When the reaction AlH(CH3)2* → AlH(CH3)* + CH3* on Al/Ni-terminated NiAl(110) precovered with 3.2 PF3 per nm² (supercell area of 0.94 nm²) is calculated with harmonic transition-state theory on optB88-vdW//rev-vdW-DF2 (remark: the same calculation in rev-vdW-DF2 missed its lab check on clean surfaces' barriers), the log10 of the forward rate constant in s⁻¹ at 200 °C is 8.5, the log10 of the forward rate constant in s⁻¹ at 300 °C is 9.2, the log10 of the forward rate constant in s⁻¹ at 400 °C is 9.7, the log₁₀(k_−1/s⁻¹), reverse step, per site with θ = 1 for each reacting adsorbate, T = 300 °C is 8.4 and the log10 of the reactive uptake coefficient at 300 °C, excluding site blocking by the layer is 0.0.
We ran harmonic transition-state theory on rev-vdW-DF2 on the reaction AlH(dmap)* → AlH* + dmap* on Ni(111) (dmap: 1-dimethylamino-2-propoxide) (remark: this method missed its lab check on barriers; DFT didn't follow the whole path) and found that its log10 of the forward rate constant in s⁻¹ at 200 °C is 8.9, its log10 of the forward rate constant in s⁻¹ at 300 °C is 9.7, its log10 of the forward rate constant in s⁻¹ at 400 °C is 10.2 and its log₁₀(k_−1/s⁻¹), reverse step, per site with θ = 1 for each reacting adsorbate, T = 300 °C is 7.1.
We ran harmonic transition-state theory on rev-vdW-DF2 on Mo(acac)2* → Mo(acac)* + acac* on Mo(111) (acac: acetylacetonate) (remark: this method missed its lab check on barriers; an earlier saddle may be higher) and found that its log10 of the forward rate constant in s⁻¹ at 200 °C is 10.5, its log10 of the forward rate constant in s⁻¹ at 300 °C is 10.9, its log10 of the forward rate constant in s⁻¹ at 400 °C is 11.2 and its log₁₀(k_−1/s⁻¹), reverse step, per site with θ = 1 for each reacting adsorbate, T = 300 °C is 9.1.
When the reaction ZrF4* + AlH2* → AlH2F* + ZrF3* on Al-terminated D023-ZrAl3(110) is calculated with harmonic transition-state theory on rev-vdW-DF2 (remark: this method missed its lab check on barriers), the log10 of the forward rate constant in s⁻¹ at 200 °C, per site at unit coverages is 5.1, the log10 of the forward rate constant in s⁻¹ at 300 °C, per site at unit coverages is 6.5, the log10 of the forward rate constant in s⁻¹ at 400 °C, per site at unit coverages is 7.6 and the log₁₀(k_−1/s⁻¹), reverse step, per site with θ = 1 for each reacting adsorbate, T = 300 °C is 10.5.
When the fragmentation of adsorbed TiF4 into adsorbed TiF3 and one fluorine adatom on the Si-terminated (111) face of C54 TiSi2 precovered with hydrogen at an areal density of 17.6 atoms/nm² (supercell area of 1.36 nm²) is calculated with harmonic transition-state theory on rev-vdW-DF2 (remark: this method missed its lab check on clean surfaces' barriers; the surface itself rearranges; the layer has a lower arrangement that the search missed; the layer rearranges into a higher form than its reference, and a lower one may exist; the search may have missed a lower arrangement of the layer; may include a further rebuilding of the surface; may be too fast, as any rise to the separated fragments isn't counted), the log10 of the forward rate constant in s⁻¹ at 200 °C is 1.4, the log10 of the forward rate constant in s⁻¹ at 300 °C is 3.1 and the log10 of the forward rate constant in s⁻¹ at 400 °C is 4.3.
We ran harmonic transition-state theory on RPBE//rev-vdW-DF2 on the reaction RhCl(PF3)2* → RhCl(PF3)* + PF3* on Rh(111) precovered with 5.1 O per nm² (1.57 nm² cell) (remark: the barrier may be too high, as the path starts above the reactants' lowest state; may be too fast, as any rise to the separated fragments isn't counted) and found that its log10 of the forward rate constant in s⁻¹ at 200 °C is 3.2, its log10 of the forward rate constant in s⁻¹ at 300 °C is 4.8, its log10 of the forward rate constant in s⁻¹ at 400 °C is 6.0 and its log10 of the reactive uptake coefficient at 300 °C, excluding site blocking by the layer is -7.0.
When the reaction Hf(MeCp)2(NH)* → Hf(MeCp)2* + NH* on Hf/N-terminated HfN(100) is calculated with harmonic transition-state theory on r²SCAN+rVV10//rev-vdW-DF2 (remark: the same calculation in rev-vdW-DF2 missed its lab check on barriers; an adsorbate's ring lies on the surface, and has nearly left its metal; the barrier may be far too high, as the path may not begin at the reactant's lowest pose), the log10 of the forward rate constant in s⁻¹ at 200 °C is -11.9, the log10 of the forward rate constant in s⁻¹ at 300 °C is -7.5 and the log10 of the forward rate constant in s⁻¹ at 400 °C is -4.5.
We ran harmonic transition-state theory on RPBE//rev-vdW-DF2 on the reaction AlH(EtCp)* → Al(EtCp)* + H* on Al-terminated Ni2Al3(10-11) and found that its log10 of the forward rate constant in s⁻¹ at 200 °C is 12.8, its log10 of the forward rate constant in s⁻¹ at 300 °C is 12.8, its log10 of the forward rate constant in s⁻¹ at 400 °C is 12.8 and its log₁₀(k_−1/s⁻¹), reverse step, per site with θ = 1 for each reacting adsorbate, T = 300 °C is 9.3.
When the dissociation of adsorbed SiBr3Cl into adsorbed SiBr2Cl and Br on Mo/Si-terminated tetragonal MoSi2(110) is calculated with harmonic transition-state theory on rev-vdW-DF2 (remark: this method missed its lab check on barriers; the barrier may be too low, as DFT didn't follow the whole path), the log10 of the forward rate constant in s⁻¹ at 200 °C is 9.9, the log10 of the forward rate constant in s⁻¹ at 300 °C is 10.4, the log10 of the forward rate constant in s⁻¹ at 400 °C is 10.7, the log₁₀(k_−1/s⁻¹), reverse step, per site with θ = 1 for each reacting adsorbate, T = 300 °C is 4.9 and the base-10 logarithm of the reactive sticking coefficient at 300 °C is 0.0.
We ran harmonic transition-state theory on r²SCAN+rVV10//rev-vdW-DF2 on the acac-release step SiH2OC(CH3)(CHC(CH3)(O))* ⟶ acac* + SiH2* at the Pt(111) surface (acac: acetylacetonate) (remark: the same calculation in rev-vdW-DF2 missed its lab check on barriers) and found that its log10 of the forward rate constant in s⁻¹ at 200 °C is 5.4, its log10 of the forward rate constant in s⁻¹ at 300 °C is 7.0, its log10 of the forward rate constant in s⁻¹ at 400 °C is 8.1 and its log₁₀(k_−1/s⁻¹), reverse step, per site with θ = 1 for each reacting adsorbate, T = 300 °C is 10.1.
We ran harmonic transition-state theory on rev-vdW-DF2 on the reaction Ir(cyclo[C(CHCH3)CHCHCHCH])* → Ir* + cyclo[C(CHCH3)CHCHCHCH]* on Ir(111) precovered with 3.9 N per nm² (1.03 nm² cell) (remark: this method missed its lab check on clean surfaces' barriers; DFT didn't follow the whole path) and found that its log10 of the forward rate constant in s⁻¹ at 200 °C is -12.2, its log10 of the forward rate constant in s⁻¹ at 300 °C is -7.9, its log10 of the forward rate constant in s⁻¹ at 400 °C is -4.8 and its log₁₀(k_−1/s⁻¹), reverse step, per site with θ = 1 for each reacting adsorbate, T = 300 °C is -4.0.
When the reaction Cu(Me-amd)* → Cu* + Me-amd* on Al-terminated θ-CuAl2(001) precovered with 15.7 Al per nm² (1.46 nm² cell, Me-amd: N,N'-dimethylacetamidinate) is calculated with harmonic transition-state theory on RPBE//rev-vdW-DF2 (remark: the surface itself rearranges; an adsorbed state may be short-lived; may be too fast, as any rise to the separated fragments isn't counted), the log10 of the forward rate constant in s⁻¹ at 200 °C is 7.6, the log10 of the forward rate constant in s⁻¹ at 300 °C is 8.5 and the log10 of the forward rate constant in s⁻¹ at 400 °C is 9.1.
When the reaction WCl6* + AlH3* → WCl5* + AlH3Cl* on W(110) is calculated with harmonic transition-state theory on optB88-vdW//rev-vdW-DF2 (remark: the same calculation in rev-vdW-DF2 missed its lab check on barriers; close to its periodic image, so may depend on the cell's size; the path may rise further; only an estimate, as no saddle converged; further bonds break past the saddle), the log10 of the forward rate constant in s⁻¹ at 200 °C, per site at unit coverages is 6.1, the log10 of the forward rate constant in s⁻¹ at 300 °C, per site at unit coverages is 7.0, the log10 of the forward rate constant in s⁻¹ at 400 °C, per site at unit coverages is 7.6 and the log₁₀(k_−1/s⁻¹), reverse step, per site with θ = 1 for each reacting adsorbate, T = 300 °C is -24.9.
We ran harmonic transition-state theory on optB88-vdW//rev-vdW-DF2 on the reaction CoCp(CO)2* → CoCp(CO)* + CO* on Co/Si-terminated CoSi(100) precovered with 14.1 Si per nm² (supercell area of 1.56 nm²) (remark: the same calculation in rev-vdW-DF2 missed its lab check on clean surfaces' barriers; the surface itself rearranges; only an estimate, as no saddle converged; may be too fast, as any rise to the separated fragments isn't counted) and found that its log10 of the forward rate constant in s⁻¹ at 200 °C is 11.5, its log10 of the forward rate constant in s⁻¹ at 300 °C is 11.7, its log10 of the forward rate constant in s⁻¹ at 400 °C is 11.8 and its base-10 logarithm of the reactive sticking coefficient at 300 °C is 0.0.
We ran harmonic transition-state theory on optB88-vdW//rev-vdW-DF2 on the reaction Ru(Me-amd)2* → Ru(Me-amd)* + Me-amd* on Al/Ru-terminated RuAl(110) (Me-amd: N,N'-dimethylacetamidinate) (remark: the same calculation in rev-vdW-DF2 missed its lab check on barriers; the barrier may be far too high, as the path may not begin at the reactant's lowest pose) and found that its log10 of the forward rate constant in s⁻¹ at 200 °C is -4.9, its log10 of the forward rate constant in s⁻¹ at 300 °C is -1.6, its log10 of the forward rate constant in s⁻¹ at 400 °C is 0.7 and its log₁₀(k_−1/s⁻¹), reverse step, per site with θ = 1 for each reacting adsorbate, T = 300 °C is -1.7.
We ran harmonic transition-state theory on optB88-vdW//rev-vdW-DF2 on the reaction SiH3CH3* → SiH2CH3* + H* on Si-terminated CoSi2(111) precovered with 6.3 CH2CHCH2 per nm² (1.12 nm² cell) (remark: the same calculation in rev-vdW-DF2 missed its lab check on clean surfaces' barriers; the surface itself rearranges; the search may have missed a lower arrangement of the layer; no saddle was found on the path) and found that its log10 of the forward rate constant in s⁻¹ at 200 °C is -11.0, its log10 of the forward rate constant in s⁻¹ at 300 °C is -7.0, its log10 of the forward rate constant in s⁻¹ at 400 °C is -4.2 and its log10 of the reactive uptake coefficient at 300 °C, excluding site blocking by the layer is -18.1.
We ran harmonic transition-state theory on rev-vdW-DF2 on the surface reaction CH3I* → CH3* + I* over η2-CuAl(001) (Al/Cu termination, b < c < a setting) (remark: this method missed its lab check on barriers) and found that its log10 of the forward rate constant in s⁻¹ at 200 °C is 7.7, its log10 of the forward rate constant in s⁻¹ at 300 °C is 8.5, its log10 of the forward rate constant in s⁻¹ at 400 °C is 9.0, its log₁₀(k_−1/s⁻¹), reverse step, per site with θ = 1 for each reacting adsorbate, T = 300 °C is -8.7 and its base-10 logarithm of the reactive sticking coefficient at 300 °C is -1.4.
When the surface reaction SiCl4* → SiCl3* + Cl* over Si-terminated Mo3Si(110) with a preadsorbed Cl density of 4.4 per nm² (supercell area of 1.35 nm²) is calculated with harmonic transition-state theory on rev-vdW-DF2 (remark: this method missed its lab check on clean surfaces' barriers; DFT didn't follow the whole path), the log10 of the forward rate constant in s⁻¹ at 200 °C is 9.4, the log10 of the forward rate constant in s⁻¹ at 300 °C is 9.9, the log10 of the forward rate constant in s⁻¹ at 400 °C is 10.2 and the log₁₀(k_−1/s⁻¹), reverse step, per site with θ = 1 for each reacting adsorbate, T = 300 °C is -1.5.
When the reaction AlH(CH3)2* → AlH(CH3)* + CH3* on Al-terminated γ-TiAl(110) precovered with 3.7 CH3CH(CH3)O per nm² (supercell area of 1.37 nm²) is calculated with harmonic transition-state theory on optB88-vdW//rev-vdW-DF2 (remark: the same calculation in rev-vdW-DF2 missed its lab check on clean surfaces' barriers; an adsorbed state may be short-lived; the layer rearranges into a higher form than its reference, and a lower one may exist; the search may have missed a lower arrangement of the layer; the barrier may be far too high, as the top wasn't joined to the reactant; no saddle, as the path falls straight to the products; further bonds break past the saddle), the log10 of the forward rate constant in s⁻¹ at 200 °C is 2.7, the log10 of the forward rate constant in s⁻¹ at 300 °C is 4.4 and the log10 of the forward rate constant in s⁻¹ at 400 °C is 5.6.
When the reaction Ru(CH2CHCH2)2(cod)* → Ru(CH2CHCH2)(CH2CCH2)(cod)* + H* on Ru(0001) precovered with 7.5 NH per nm² (1.59 nm² cell, cod: 1,5-cyclooctadiene) is calculated with harmonic transition-state theory on RPBE//rev-vdW-DF2 (remark: the layer has a lower arrangement that the search missed; may be too fast, as any rise to the separated fragments isn't counted; the reactant is unbound in this method, so this means little), the log10 of the forward rate constant in s⁻¹ at 200 °C is -3.2, the log10 of the forward rate constant in s⁻¹ at 300 °C is -0.4 and the log10 of the forward rate constant in s⁻¹ at 400 °C is 1.6.
We ran harmonic transition-state theory on RPBE//rev-vdW-DF2 on the reaction Ru(dmbd)* → Ru(CH3C(CH)C(CH2)CH3)* + H* on Ru/Si-terminated CsCl-type RuSi(110) precovered with 14.4 Si per nm² (0.97 nm² cell, dmbd: 2,3-dimethylbutadiene) (remark: the barrier may be too high, as the path starts above the reactants' lowest state; the surface itself rearranges; the layer rearranges into a higher form than its reference, and a lower one may exist; the barrier may be too low, as DFT didn't follow the whole path) and found that its log10 of the forward rate constant in s⁻¹ at 200 °C is -7.3, its log10 of the forward rate constant in s⁻¹ at 300 °C is -3.8 and its log10 of the forward rate constant in s⁻¹ at 400 °C is -1.3.